First-principles data

Ni2InGeO6 (P1) by r2SCAN+U shifted to the HSE06 gap → n(589 nm, E nearly ⊥ ac) 2.31, index of refraction at 589 nm for light polarized 15° from the c-axis 3.12, RI at 589 nm (vibration direction 16° from a) 3.53
monoclinic C$_{9}$H$_{16}$N$_{2}$O$_{6}$ (Cc, No. 9) by r2SCAN+rVV10 shifted to the HSE06 gap → RI at 589 nm (vibration direction 24° from a) 1.56, n$_{b}$(589 nm) 1.62, index of refraction at 589 nm for light polarized 20° from the c-axis 1.64
Zn2PI (I-42d) by r2SCAN+rVV10 shifted to the HSE06 gap → refractive index at 589 nm (E ⊥ c) 2.71, refractive index along the c axis at 589 nm 2.68
δ-CaTeO$_{3}$ by r2SCAN+rVV10 shifted to the HSE06 gap → index of refraction along a at a wavelength of 589 nm 1.94, n$_{b}$(589 nm) 1.89, refractive index along the c axis at 589 nm 1.86
orthorhombic SrSiO$_{3}$ (Pna2$_{1}$, No. 33) by r2SCAN shifted to the HSE06 gap → index of refraction along a at a wavelength of 589 nm 1.57, n$_{b}$(589 nm) 1.56, refractive index along the c axis at 589 nm 1.54; vs expt.: SrSiO3 (hexagonal SrSiO3): refractive index = 1.606 (single crystal, at 486.1 nm, in the basal plane), refractive index = 1.637 (single crystal, at 589 nm, along c)
tetragonal NbLi2RbS4 (I-42m, tetragonal) by r2SCAN+rVV10 shifted to the HSE06 gap → refractive index at 589 nm (E ⊥ c) 2.36, refractive index along the c axis at 589 nm 2.40
rhombohedral K$_{2}$TiMo$_{3}$O$_{12}$ (R$\bar{3}$m, No. 166) by r2SCAN shifted to the HSE06 gap → refractive index at 589 nm (E ⊥ c) 2.55, refractive index along the c axis at 589 nm 2.61
C3H5N3O2 (Pna21) by r2SCAN+rVV10 shifted to the HSE06 gap → index of refraction along a at a wavelength of 589 nm 1.76, n$_{b}$(589 nm) 1.70, refractive index along the c axis at 589 nm 1.54